Computed values

Crystal  Space group  Functional  Wavenumber of the most intense infrared band [1/cm]  Highest infrared intensity among the vibrational modes [km/mol]  Total integrated IR intensity [km/mol]  Largest ω<sub>LO</sub> among the polar modes [1/cm]
InTaF<sub>6</sub>  Fm-3m, No. 225  r2SCAN  540  2547  2861  631
Cs<sub>2</sub>LiFe(CN)<sub>6</sub>  Fm-3m, No. 225  r²SCAN and HSE06  322  901  1986  2173
SrSc<sub>2</sub>(SeO<sub>3</sub>)<sub>4</sub>  P-1, No. 2  r2SCAN  700  2594  14679  882
SrIn<sub>2</sub>S<sub>4</sub>  Fddd, No. 70  r²SCAN+rVV10 and r²SCAN  332  251  2218  364
RbYbBr3  Pnma  r²SCAN+rVV10 and r²SCAN  152  61.9  336  177
NaZnAs  P4/nmm  r2SCAN  153  528  688  237
LaCrOS<sub>2</sub>  Pnma, No. 62  r²SCAN and PBEsol+U  361  587  3433  586
Ba<sub>2</sub>AgCuSe<sub>2</sub>F<sub>2</sub>  P-4m2, No. 115  r2SCAN  203  570  1832  344